First-principles data

According to r2SCAN+D4, silicon at the phosphorus position (Si_{P}) in Al4PAs2Sb [P-42m] (1/8 substitution) (remark: doubtful) has a substitution energy of 2.46 eV.
According to GGA-PBEsol, TiSi6C7 [R3m] has a lattice constant a of 3.104 Å and a lattice constant c of 53.84 Å.
At the PET-OMat-S (machine-learned potential) level, neutral interstitial nitrogen (N_{i}) in Zr3Hf3C2N2 [P1] (30 atoms per supercell, pure elements as reference) shows a formation energy of -3.26 eV.
At the HSE06@PBE level, the (100) surface of ZrNa4CO6 [C2] (thickness t = 14.0 Å) shows an electron affinity of 1.32 eV.
At the HSEsol level, B substituting for C in beta-K2CO3 [C2/c] (12.5% B) shows a calculated widest gap near the Fermi level of 4.094 eV, a calculated gap between filled and empty levels of 1.558 eV, a net spin moment of the cell of 1 μB and a largest spin moment on one atom of 0.231 μB.
According to MACE-MPA-0+D3(BJ) (machine-learned potential), a sheet of 1T-SnSe2 [P-3m1] (2 layers) has a cleavage energy of 0.39 J/m².
At the GGA-PBEsol level, Sr2AlNbO6 [P4/mmm] (remark: doubtful) shows a hole mass (harmonic mean over directions) of 1.345 m_e.
At the GGA-PBEsol level, the (11-20) surface of TiSi3C4 [P3m1] (thickness t = 7.8 Å) shows a mean distance to the nearest neighbour of 1.852 Å, a distance between the film's outermost nuclei of 6.694 Å and a shortest distance between two atoms of 1.778 Å.